Formula & Symmetry & Method & Remark & Energy of mixing from RuZn6 and RuCd6 in the Fm-3m structure [meV/atom] \\
\hline
RuZnCd$_{5}$ & Immm, #71 & GGA-PBEsol & doubtful: the cell and its end members may not have kept one structure & 35.49 \\